First-principles data

Q: What does PBE+D3 give for the (100) surface of In2AlAs2Sb (Imm2) (6.5 Å film) (remark: doubtful: it includes the strain energy of another functional's geometry)?
A: The γ_surf is 0.65 J/m2.

Experiment gives bulk SiC (3C, F-43m) a band gap of 2.23 eV (298 K, indirect).
Q: What does HSE06@PBE give for the (110) surface of 3C-SiC (F-43m) (6.2 Å film, hydrogen-capped)?
A: The calculated electronic band gap is 3.46 eV.

Q: What does r²SCAN+rVV10 give for the (110) surface of TiNiCuZn (P4mm) (6.5 Å film) (remark: doubtful: it includes the strain energy of another functional's geometry)?
A: The γ_surf is 1.81 J/m2.

Task: estimate the PBE result for a (100) film of GaAlN2 (about 10 Å thick ({11-20} on the underlying hexagonal axes), with Sb for the outermost Al).
Answer: IP 5.12 eV

Task: estimate the SevenNet-l3i5 (machine-learned potential) result for Zr substituting for Ti in TiNbSi4 (F222) (1 in 6).
Answer: energy of substitution 0.04 eV

Q: What does r2SCAN give for a (112̄0) slab of rhombohedral CdPbSTe (R3m, no. 160) (4.2 Å thin film)?
A: The γ_surf is 0.15 J/m2.

Task: estimate the PBEsol result for the (110) surface of SrCd (Pm-3m) (8.4 Å film).
Answer: γ_surf 0.61 J/m2

Q: What does PBE give for neutral antisite P on the Sb sublattice (P(Sb)) in rhombohedral InGaPSb (R3m, no. 160) (28-atom supercell)?
A: The electronic DOS in a window of about ±0.4 eV centered on the Fermi energy is 0.137 states/eV per atom.

Q: What does MACE-MPA-0 (machine-learned potential) give for a (001) slab of orthorhombic BaAg₂SnS₄ (I222, no. 23) (4.2 Å thin film)?
A: The γ_surf is 0.27 J/m2.

Task: estimate the PBEsol+D3(BJ) result for tetragonal AlBAs₂ (P4̄m2, no. 115) (remark: doubtful: it includes the strain energy of another functional's geometry).
Answer: mixing enthalpy with respect to F4̄3m BAs and F4̄3m AlAs 216.0 meV/atom

Task: estimate the HSEsol result for an isolated sheet of MnPtSe₃S.
Answer: calculated electronic band gap 0.50 eV

Q: What does rev-vdW-DF2 give for an isolated sheet of orthorhombic AgBiOCl₂ (Cmcm, no. 63) (2L) (remark: doubtful: the cells may differ in a second way, such as a distortion that only some of them made, so their differences needn't come from the stated change)?
A: The m_e* is 0.58 mₑ.